DFT results

Compound; Space group; Theory; Heat of formation [eV atom⁻¹]
bismuth metasilicate; No. 36; r2SCAN; -1.98
silver(I) hexafluorophosphate; No. 225; r2SCAN; -2.42
Ta2CeBa2N6; No. 139; r2SCAN; -1.49
Sr2BiRuO6; C2/m; r2SCAN; -2.03